Formula & Space group & System & Theory & Remark & Substitution energy [eV] \\
\hline
SnCdPAs & I212121 & point defect Si(As), sublattice concentration 1/10 & r²SCAN+D3(BJ) & doubtful & 1.61 \\
InSc3Y2N6 & P2/m & point defect C(N) (next to 4 Sc and 2 Y), sublattice concentration 1/12 & SevenNet-l3i5 (machine-learned potential) & - & 3.06 \\